Calculated properties

formula; space group; system; method; remark; result
YCrO4F; C2/m; neutral O vacancy (site 1 of 3), 28-atom cell, from the pure elements; r2SCAN meta-GGA; -; ΔEf 3.50 eV
triclinic Hf2 O5 S1 Zr2; P1; -; MACE-MPA-0 (machine-learned potential); -; formation enthalpy -2.79 eV per atom
TaWO4; Cm; sheet, 1 layer; HISS; -; N(E) within ~0.2 eV of EF 0.125 states/eV per atom
hexagonal Li1 Na1 O2(11-20); P63/mmc; 4.9 Å thick film; HSE06 hybrid DFT; -; "average nearest-neighbor distance ⟨dNN⟩ 1.775 Å; geometric slab thickness excluding atomic radii 3.360 Å; closest atom–atom distance 1.486 Å"
monoclinic Ga5 In1 Sb6; P2; Sn dopant on a Ga site (site 2 of 3), 1 out of 10; r²SCAN+D3(BJ); -; calculated ε(lowest unoccupied) − ε(highest occupied) 0.000 eV
RuB2; Pmmn; (100) surface, 14.3 Å film; r2SCAN meta-GGA; -; surface energy σ 2.70 J/m2
monoclinic GdS2 (gadolinium disulfide); P21/c; (001) face, 11.6 Å thick film; HSE06 hybrid DFT; -; largest single-site spin moment (m_max) 7.014 μ_B
hexagonal B6 Sc1 V2; P6/mmm; neutral antisite Sc on the vanadium sublattice, supercell size: 27 atoms; MVS; -; N(E) within ~0.4 eV of EF 0.238 states/eV per atom
orthorhombic Ir1 Pt2 Zn1; Cmmm; neutral antisite Zn on the Pt sublattice, 32-atom simulation cell, with respect to the elemental phases; OFR2; doubtful: it includes the strain energy of another functional's geometry; ΔEf 0.04 eV
hexagonal Mo1 Nb1 S2 Se2; P-6m2; neutral antisite S on the Mo sublattice, supercell size: 24 atoms; rev-vdW-DF2; -; N(E) within ~0.4 eV of EF 0.563 states/eV per atom
tetragonal Al1 Co2 W1(110); P4/mmm; 5.7 Å thick film; SOGGA; -; calculated VBM–CBM gap 0.00 eV
CsCl-type RuSi; Pm-3m; -; r²SCAN+D3(BJ)-ATM+SOC; -; N(E) within ~0.4 eV of EF 0.137 states/eV per atom
hexagonal P1 Rb1 Zn1(11-20); P-6m2; 12.2 Å thick film; HISS+SOC; -; conduction band minimum below the vacuum level 1.79 eV
hexagonal Al3 Pd2 Sc3 Si1(10-10); P-62m; 18.4 Å thick film; r²SCAN+SOC; -; work function φ 3.51 eV
Ba2Ag4Sn2SeS5Te2; P1; -; SevenNet-l3i5+D3(BJ) (machine-learned potential); -; formation enthalpy -0.75 eV per atom
L12 TaCo3; Pm-3m; Mo substituting for Ta, 1 in 8; DFT-LDA; doubtful: it includes the strain energy of another functional's geometry; substitutional energy 0.75 eV